formula  system  functional  remark  transition-state destabilization relative to the clean surface, both energies referenced to the gas (positive = less stable) [eV]
reaction Ni(acac)2* → Ni(CH3C(O)CHC(CH2)O)(acac)* + H* on Ni/Si-terminated NiSi(111) precovered with 3.9 CH3 per nm²  1.54 nm² cell, acac: acetylacetonate  RPBE//rev-vdW-DF2  it binds differently on the clean surface  1.94
reaction Pt(CH3)3(Cp)* → Pt(CH3)2(Cp)* + CH3* on Si-terminated PtSi(011) (axes b < a < c) precovered with 3.8 CH3 per nm²  surface cell area 1.58 nm²  rev-vdW-DF2  this method missed its lab check on clean surfaces' barriers; the saddle is mainly another motion than the bond's breaking; it binds differently on the clean surface  -0.31